{"compound": "rutile TiO2 with 2 Al for Ti and 1 O vacancy in 8 formula units", "system": "lowest arrangement found, (001) film at +2% biaxial strain, space group Cm", "method": "HSE06 on r²SCAN+rVV10 geometries", "remark": "not checked against measurements", "theoretical Eg [eV]": 3.79}
{"compound": "W", "space_group": "Im-3m, cubic", "system": "under a constant hydrostatic pressure of 8 GPa, in shear on (112) along [-1-11], other stresses relaxed, stress and strain counted from the hydrostatic state", "method": "RPBE", "true shear stress τ at γ = 19.2% [GPa]": 17.8, "true shear stress τ at γ = 21% [GPa]": 17.1}
{"compound": "clean (0001) surface of ruthenium", "system": "C atom (in CH3; bonded to 3 H, and to 3 Ru of the surface) of the adsorbed product of the step OMe* → O* + CH3* (earlier: OMe is adsorbed alone), coverage 0.99 per nm²", "method": "PBEsol ΔSCF on r²SCAN+rVV10 geometries", "remark": "the product may have lower forms", "C 1s core-level binding energy relative to EF (calibrated against one experimental peak) [eV]": 284.23}
{"compound": "O-vacancy defect in a-In-Ga-Zn-O of metal composition In:Ga:Zn = 3:2:1 (atomic)", "system": "174-atom sample no. 8, Fermi level at the conduction band minimum, against ½O2", "method": "HSE06 (relaxed in HSE06)", "remark": "a learned potential made the glass; not checked against measurements", "formation energy at the most stable site in charge state +2 [eV]": 2.22, "formation energy at the most stable site in charge state 0 [eV]": 2.07}
{"compound": "gaseous WCl2Br⁻", "system": "quintet, anion of: bromodichlorotungsten", "method": "ωB97M-V//ωB97X-D3(BJ)", "remark": "the triplet is spin-contaminated, so the true gap may differ much", "relative electronic energy of the triplet (quintet = 0) [eV]": 0.50}
{"compound": "N–Ni pair (neutral atoms, isolated)", "system": "lowest electronic state found, the interaction energy over the bare nuclei's repulsion", "method": "scalar-relativistic r²SCAN", "remark": "not checked against measurements", "interatomic screening function at 0.125 Å separation": 0.421, "interatomic screening function at 0.15 Å separation": 0.365, "interatomic screening function at 0.2 Å separation": 0.276, "interatomic screening function at 0.25 Å separation": 0.213, "interatomic screening function at 0.3 Å separation": 0.169, "interatomic screening function at 0.35 Å separation": 0.137}
{"compound": "Cu", "space_group": "Fm-3m, cubic", "system": "mode I cleavage on (211)", "method": "DFT-r2SCAN", "remark": "this method missed its lab check; leaves out plastic flow and lattice trapping", "minimum Griffith mode-I fracture toughness over crack-front directions [MPa m^0.5]": 0.78, "highest mode-I Griffith critical stress intensity KG among all crack-front directions [MPa m^0.5]": 0.82}
{"compound": "Co(CO)4(a) → Co(CO)3(a) + CO(a), CoSi(100), Co/Si termination", "method": "r²SCAN+rVV10//rev-vdW-DF2", "remark": "the same calculation in rev-vdW-DF2 missed its lab check; it probably has a faster way to split; no saddle was found on the path; the slab's lower magnetic state isn't used; a reactant or product has no intact minimum", "apparent activation energy along the proposed path, relative to the reactant in the gas phase [eV]": -3.01}
{"compound": "dissociation of adsorbed CH3C(CH2)CH3 into CH3C(CH2)CH2* and H* on Si-terminated t-MoSi2(112) (tetragonal)", "method": "harmonic transition-state theory on rev-vdW-DF2", "remark": "this method missed its lab check on barriers", "log₁₀ of the forward rate constant kf (s⁻¹) at 200 °C": 7.6, "log₁₀ of the forward rate constant kf (s⁻¹) at 300 °C": 8.7, "log₁₀ of the forward rate constant kf (s⁻¹) at 400 °C": 9.4, "common logarithm of the rate constant of the back reaction in s⁻¹ per site, at 300 °C and unit coverages": 6.2, "log₁₀ of the surface reaction probability per collision from the gas phase at 300 °C": -0.1}
{"compound": "gaseous MoCp2", "system": "name: bis(cyclopentadienyl)molybdenum", "method": "ωB97M-V//ωB97X-D3(BJ)", "remark": "the singlet is spin-contaminated, so the true gap is probably about twice this", "singlet–triplet splitting ΔEST (singlet minus triplet, no ZPE) [eV]": 0.21}
{"compound": "hydroxylated monoclinic ZrO2(-111) with 4.5 bridging OH nm⁻²", "system": "reaction MoO2Br2 → MoO2Br* + Br*, 1.33 nm² cell", "method": "rev-vdW-DF2//r²SCAN+rVV10", "remark": "r2SCAN+rVV10 missed its lab check on barriers; an approximate top, which may be no true saddle; an unconfirmed saddle", "ETS − E(separated reactants) [eV]": -2.15}
{"compound": "a-In–Ga–Zn–O with cation ratio In:Ga:Zn = 4:1:1", "system": "O atom (bonded to 3 In and 1 Zn; 2.56 Å from the defect) at an O vacancy holding one H (charge -1; as H on metal; the missing O was bonded to 3 In and 1 Ga; nearest metals In at 1.6 Å, In at 1.7 Å, In at 2.5 Å, In at 3.3 Å and In at 3.4 Å)", "method": "HSE06 on r²SCAN geometries", "remark": "such values missed their lab check; a learned potential made the glass; it may ionize in a larger cell; metals trap two of the electrons, and in HSE06 such forms are almost never as stable as charge +1", "¹⁷O quadrupolar coupling constant C_Q [MHz]": -4.40}
{"compound": "4H-SiC", "space_group": "P63mc, hexagonal", "system": "substitutional Au on the Si site (Au_{Si}), in its lowest form at each charge", "method": "DD-r²SCAN", "remark": "not checked against measurements", "lowest principal value of the force dipole tensor at defect charge q = 0 (positive when it dilates the crystal) [eV]": 13.0, "second-largest principal component of the elastic dipole tensor for charge state 0 (positive if the defect expands the lattice) [eV]": 13.0, "largest principal value of the elastic dipole tensor in charge state 0 (positive for lattice expansion) [eV]": 13.5}
{"compound": "a-In–Ga–Zn–O with cation ratio In:Ga:Zn = 1:3:6", "system": "O atom (bonded to 1 In, 1 Ga and 2 Zn; 2.52 Å from the defect) at an O vacancy holding two H (charge +2; as one H on metal and a hydroxyl; the missing O was bonded to 1 Ga and 3 Zn; nearest metals Ga at 1.7 Å, Zn at 2.0 Å, Zn at 2.1 Å, Zn at 2.4 Å and Ga at 3.3 Å)", "method": "DFT-r2SCAN", "remark": "such values missed their lab check; a learned potential made the glass; includes a lasting rearrangement of the glass", "¹⁷O quadrupolar coupling constant C_Q [MHz]": 3.85, "asymmetry parameter η of the electric field gradient tensor": 0.30}
{"compound": "CH3CHC on the (211) surface of rhodium", "method": "rev-vdW-DF2", "net atoms-in-molecules (AIM) charge of the adsorbate [e]": -0.34, "adsorbate-induced work function change, one adsorbate per 1.07 nm² [eV]": -0.35, "maximum harmonic vibrational wavenumber of the adsorbate [cm-1]": 3007}
{"compound": "amorphous Ga-Zn oxide (Ga:Zn = 1:2)", "system": "Ga atom (neighbours O at 1.85, 1.86, 1.86 and 1.90 Å; nearest metal Ga at 2.93 Å; 2.84 Å from the defect) at interstitial H (charge +1; as a hydroxyl; nearest metals Zn at 2.5 Å, Zn at 2.7 Å, Zn at 2.8 Å, Ga at 2.8 Å and Ga at 3.1 Å)", "method": "r²SCAN ΔSCF", "remark": "not checked against measurements; a learned potential made the glass; includes a lasting rearrangement of the glass; without the cell's charged background, about 0.2 eV higher per unit of positive charge", "Ga 2p XPS binding energy shift vs. the mean over Ga atoms in the defect-free film [eV]": -0.06}